DFT results

crystal & case & theory & remark & average initial-state O 1s core-level binding energy shift relative to the same atoms in the defect-free structure [eV] \\
\hline
amorphous InGaZnO4 of low density (5.24 g/cm³) & 11 O atoms (those within 4 Å of the defect) at an O vacancy (charge 0; the missing O was bonded to 1 Ga and 3 Zn; nearest metals Ga at 1.6 Å, Zn at 1.7 Å, Zn at 2.5 Å, Zn at 2.6 Å and Zn at 3.7 Å) & r2SCAN meta-GGA & not checked against measurements; a learned potential made the glass & 0.02 \\